Simulation summary

Crystal  System  Functional  Remark  Result
amorphous SiO2 at a free-OH density of 1.4 nm⁻²  ligand transfer O* + BBr3 → O-BBr2* + Br*, which hands Br to a top Si atom (originally bonded to 4 O), surface unit cell of 1.45 nm²  HSE06-D3(BJ)//r2SCAN+rVV10  not checked against measurements; one patch of a glass that a learned potential made; the site is in a strained three-membered ring; the surface is metastable, as it has a lower form  activation energy Ea, referenced to the adsorbed state 0.29 eV; transition-state energy relative to the separated reactants -0.29 eV; reverse activation barrier, Ea,rev 1.80 eV; overall energy barrier (largest energy rise from any state to any later state) 0.29 eV
H-covered Ge(111)  reaction Ga(CH3)3(g) + H* → Ga(CH3)2* + CH4(g) (exchange with a surface group; the two bonds swap partners) at a surface Ge atom, 1.25 nm² cell  ωB97M-V//r2SCAN+rVV10  not checked against measurements  Ea (relative to the adsorbed state) 1.25 eV; transition-state energy relative to the separated reactants 0.84 eV; reverse activation barrier measured from the adsorbed final state 2.09 eV; overall kinetic barrier for reaction and desorption (largest cumulative climb between any state and a later one) 1.25 eV